DFT results

| Formula | Symmetry | System | Functional | Remark | Result |
|---|---|---|---|---|---|
| Ti2GeAsTe2 | P-4m2 | on the lattice of Ti2SiAsTe2 | rVV10 | - | N(E) within ~0.2 eV of EF 0.405 states/eV per atom |
| Ac2 Cl2 S1 Se1 | P-4m2, #115 | - | PBEsol | - | mean electronic dielectric constant ε∞ 5.024; n_avg (long-wavelength limit, mean over directions) 2.241; birefringence n∥ − n⊥ relative to the optic axis 0.001 |
| Co1 Mn3 Ni4 | P4/mmm, #123 | uniaxial strain ε = +1.6% along [110] | MEAM (force field) | not the ground state | strain energy 1.200 meV/atom; tension-positive uniaxial stress 2.091 GPa |
| Nb1 Rh2 Ru4 Ta1 | P4/mmm, #123 | - | r2SCAN | - | phonon contribution to the basal-plane electrical resistivity at room temperature 13.38 micro-ohm cm; phonon resistivity ρph parallel to c at room temperature 13.95 micro-ohm cm; electron-phonon coupling strength λ 0.627; mean free path le of conduction electrons at room temperature 6.191 nm |
| RbAg3Te2 | P-3m1 | +1.6% biaxial strain in the (0001) plane | r2SCAN+D4 | - | static dielectric constant κ 7.1 |
| Pt1 Ta1 | Pmma, #51 | uniaxial strain ε = -2% along [001] | HSE06 | - | N(E) within ~0.2 eV of EF 0.629 states/eV per atom; mean magnitude of the group velocity on the Fermi surface 4.641 10⁵ m/s; strain energy 8.434 meV/atom; tension-positive uniaxial stress -8.346 GPa |
| half-Heusler ScPdSb | - | (001) plane strained biaxially by +0.5% | PBEsol+DMFT | - | max. long-lived d moment (PM state) 0.019 Bohr magnetons; max. d-shell μ_inst 0.733 Bohr magnetons |
| Al2 Ga1 N3 | P6₃mc, #186 | (0001) plane strained biaxially by +0.5% | SCAN+rVV10 | - | mean atomic volume 10.7 Å³/atom |
| H6 La1 Na1 Ru1 | F-43m, #216 | [001], [110] shear strain component = +4.5% | r2SCAN | - | theoretical lowest direct bandgap 2.803 eV |
| Cd2 Cl1 I5 Mn1 | Cm, #8 | uniaxial strain ε = +3% along [100] | r2SCAN+rVV10 | without LO-TO splitting | top zone-centre optical mode 190 cm^-1 |
| Ni2In-type CaH2 | P63/mmc | started as P63/mmc | PBEsol | - | G_VRH 36.58 GPa; aggregate Young's modulus Y (VRH) 89.23 GPa; total energy with respect to the Pnma structure 43.15 meV/atom; Poisson's ratio (Voigt–Reuss–Hill average) 0.220; polycrystalline P-wave velocity 6.841 km/s |
| Bi1 Ni2 O7 P1 | Cm, #8 | lattice parameters set to Ni₂VPO₇ values | HSE06 | - | magnetic moment 0.36 Bohr magnetons per atom |
| Cd1 Cl6 K1 Sb1 | P312, #149 | (0001) plane strained biaxially by -2% | r2SCAN | - | unit cell dimension a 6.747 angstrom; length of lattice vector c 7.020 angstrom; mass per unit volume 2.916 g/cm³; mean nearest-neighbour distance 2.692 angstrom; minimum first-shell distance around Cl 2.632 angstrom; longest center-to-vertex distance in the Cl coordination polyhedron 2.664 angstrom |
| AgNaCu2Se2 | P-3m1 | - | PET-OMat-S (machine-learned potential) | - | G_VRH 11.89 GPa; aggregate Young's modulus Y (VRH) 32.79 GPa; single-crystal elastic constant C11 104.0 GPa; single-crystal elastic constant C12 58.48 GPa; single-crystal elastic constant C13 25.74 GPa; single-crystal elastic constant C33 41.22 GPa |
| C2 N2 Nb3 Ti1 | Pmm2, #25 | lattice parameters set to Nb₃VC₂N₂ values | HSE06 | - | theoretical band-gap energy 0.00 eV |
| C1 Mo2 Rh1 | P6₃/mmc, #194 | - | PBEsol | - | min. optical phonon freq. at Γ (imag. as negative) 62.16 cm^-1; phonon contribution to the basal-plane electrical resistivity at room temperature 23.68 micro-ohm cm; phonon resistivity ρph parallel to c at room temperature 21.16 micro-ohm cm; electron-phonon coupling strength λ 0.686; mean free path le of conduction electrons at room temperature 3.302 nm |
| Ag1 Rh1 Te2 | R-3m, #166 | - | r2SCAN | - | single-crystal elastic constant C33 178.1 GPa; single-crystal elastic constant C44 4.07 GPa; Poisson's ratio (Voigt–Reuss–Hill average) 0.394 |
| InGa2B2Bi5 | R3m | on the lattice of InGa2B2Sb5 | optB88-vdW | - | theoretical band-gap energy 0.00 eV |
| Sc4PdNi2Cu | R-3m | +1% biaxial strain in the (10-10) plane, other dimensions held | PBEsol | - | N(E) within ~0.2 eV of EF 0.668 states/eV per atom; strain energy 2.620 meV/atom; mean in-plane normal stress in the tension-positive convention 2.495 GPa |
| Ag1 C2 K1 | P4/mmm, #123 | - | PBE0 | - | theoretical lowest direct bandgap 4.336 eV |
| Al3 As3 In2 P2 | R3m, #160 | - | MS-B86bl | - | mean atomic volume 24.4 Å³/atom |
| 4H-ZnS | P63mc | +6.75% shear strain between [1-100] and [11-20] | MACE-MPA-0+D3(BJ) (machine-learned potential) | - | strain energy 8.103 meV/atom; shear stress 1.981 GPa |
| AlSbO4 | P3121 | - | r2SCAN+D4 | - | theoretical band-gap energy 3.51 eV |
| Cu5Ag | P-6m2 | - | r2SCAN+rVV10 | - | E_f 0.10 eV/atom |
| rutile-type ruthenium dioxide | - | (110) plane strained biaxially by +3% | r2SCAN+SOC | - | N(E) within ~0.2 eV of EF 0.521 states/eV per atom; strain energy 37.31 meV/atom; mean in-plane normal stress in the tension-positive convention 18.08 GPa |
| Pb3 Se3 Sn1 Te1 | R3m, #160 | - | r2SCAN | - | mean atomic volume 33.5 Å³/atom |
| iron monosilicide | P6₃/mmc, #194 | - | MN12-SX | - | largest on-site spin moment 2.560 Bohr magnetons |
| H1 In1 Se1 | P-1, #2 | - | rVV10 | - | theoretical band-gap energy 0.00 eV |
| 1T-platinum diselenide | - | [11-20], [0001] shear strain component = +0.75% | rVV10 | - | N(E) within ~0.2 eV of EF 0.265 states/eV per atom; mean magnitude of the group velocity on the Fermi surface 3.936 10⁵ m/s; strain energy 0.104 meV/atom; shear stress 0.202 GPa |
| Ca2 Pb1 Se2 Sr1 Te2 | P2/m, #10 | - | PET-MAD-S 1.6 (machine-learned potential) | - | speed of sound (shear waves, polycrystal) 2.265 km/s; θD from elastic constants 237.0 K |
| Co1 Mo1 N2 | P6₃mc, #186 | - | PBEsol | - | speed of sound (shear waves, polycrystal) 3.926 km/s; θD from elastic constants 615.3 K |
| Au1 Pt3 | I4/mmm, #139 | - | PBEsol | - | bulk resistivity at room temperature 12.1 micro-ohm cm |